Simulation summary

formula  symmetry  theory  result  measured
Y$_2$GeI$_2$  R-3m  r²SCAN+D4  density ρ 5.08 g/cm^3; formation energy ΔE$_{cp}$ relative to the most competing phases -58 meV per atom  -
ordered Mg$_{0.5}$Zn$_{0.5}$Se  Pmn2$_1$  r²SCAN+rVV10  density ρ 4.25 g/cm^3; formation energy ΔE$_{cp}$ relative to the most competing phases 25 meV per atom; cohesive energy per atom 3.35 eV/atom  -
Ba2Ti6O13  C2/m  r2SCAN meta-GGA  density ρ 4.79 g/cm^3; formation energy ΔE$_{cp}$ relative to the most competing phases -9 meV per atom; cohesive energy per atom 6.65 eV/atom  -
CuGaGeTe$_4$  I-4  r²SCAN+rVV10  density ρ 5.85 g/cm^3; formation energy ΔE$_{cp}$ relative to the most competing phases -5 meV per atom; cohesive energy per atom 3.22 eV/atom  -
magnesium zirconate (MgZrO$_3$)  R3c  r2SCAN meta-GGA  density ρ 4.73 g/cm^3; formation energy ΔE$_{cp}$ relative to the most competing phases 48 meV per atom; cohesive energy per atom 6.57 eV/atom  -
BaMn$_2$Fe$_4$O$_{11}$  P6$_3$/mmc  r²SCAN+U  density ρ 5.60 g/cm^3; formation energy ΔE$_{cp}$ relative to the most competing phases 51 meV per atom  -
sodium bismuth sulfide (NaBiS$_2$)  R-3m  r²SCAN+rVV10  density ρ 5.26 g/cm^3; formation energy ΔE$_{cp}$ relative to the most competing phases -96 meV per atom; cohesive energy per atom 3.34 eV/atom  -
Ti$_2$AsTe$_2$  R-3m  r²SCAN+rVV10  density ρ 6.14 g/cm^3; formation energy ΔE$_{cp}$ relative to the most competing phases -4 meV per atom; cohesive energy per atom 4.52 eV/atom; Fermi-level density of states 0.45 per eV per atom  -
Cr$_2$GeO$_6$  P4$_2$/mnm  r²SCAN+U  density ρ 5.33 g/cm^3; formation energy ΔE$_{cp}$ relative to the most competing phases 31 meV per atom; Fermi-level density of states 0.13 per eV per atom  -
AcGe$_3$  P6$_3$/mmc  r2SCAN meta-GGA  density ρ 7.82 g/cm^3; formation energy ΔE$_{cp}$ relative to the most competing phases 87 meV per atom; cohesive energy per atom 4.24 eV/atom; Fermi-level density of states 0.41 per eV per atom  -
cotunnite-type calcium hydride  Pnma  optB86b-vdW  density ρ 2.01 g/cm^3; formation energy ΔE$_{cp}$ relative to the most competing phases -346 meV per atom  density = 1.9 g/cm³ (298 K)
MgRhBi  Cmcm  r²SCAN+rVV10  density ρ 9.63 g/cm^3; formation energy ΔE$_{cp}$ relative to the most competing phases 81 meV per atom; cohesive energy per atom 3.69 eV/atom; Fermi-level density of states 0.42 per eV per atom  -
ZnMnFe4O8  F-43m  r²SCAN+U  density ρ 5.12 g/cm^3; formation energy ΔE$_{cp}$ relative to the most competing phases 0 meV per atom  Mn0.5Zn0.5Fe2O4 (alloy, spinel, Fd-3m): density = 5240.5 kg/m³, or 5.2405 g/cm³ (powder, nanostructure, X-ray density, nanocrystalline, nominal composition, secondary Fe2O3 phase present, X-ray diffraction)
GaAl3N4  Pmn21  r2SCAN meta-GGA  density ρ 4.03 g/cm^3; formation energy ΔE$_{cp}$ relative to the most competing phases 2 meV per atom; cohesive energy per atom 5.48 eV/atom  -
BaGa$_2$Sb$_2$O$_7$  C2  r²SCAN+rVV10  density ρ 4.99 g/cm^3; formation energy ΔE$_{cp}$ relative to the most competing phases 37 meV per atom; cohesive energy per atom 4.87 eV/atom  -
Y$_4$BiTe$_3$  I4/mmm  r²SCAN+D4  density ρ 6.65 g/cm^3; formation energy ΔE$_{cp}$ relative to the most competing phases 18 meV per atom; Fermi-level density of states 0.52 per eV per atom  -